compound	system	functional	remark	result
zircon-type ZrSiO4	La at the Zr position (La_{Zr}), charge 0, spin 1/2, about C1 symmetry, nucleus: Zr with 8 O at 2.05 to 2.31 Å, 2.11 Å from the atom with the most spin	HSE06	the defect's images may have set the spin's place	C_Q(⁹¹Zr) -25.5 MHz; electric field gradient asymmetry parameter 0.71; ∫(ρ↑ − ρ↓) dV over the atom's Voronoi cell -0.014 electrons; s contribution to the site's PAW-sphere spin magnetisation -0.002 electrons; p contribution to the site's PAW-sphere spin magnetisation -0.001 electrons; d contribution to the site's PAW-sphere spin magnetisation -0.010 electrons
amorphous gallium-zinc oxide (1:5 Ga:Zn)	Zn atom (bonded to 4 O; 2.57 Å from the defect) at interstitial H (charge +1; as a hydroxyl; nearest metals Zn at 2.3 Å, Zn at 2.5 Å, Zn at 2.5 Å, Zn at 2.6 Å and Zn at 2.7 Å)	LAK on r²SCAN geometries	such values missed their lab check; a learned potential made the glass	C_Q(⁶⁷Zn) -19.9 MHz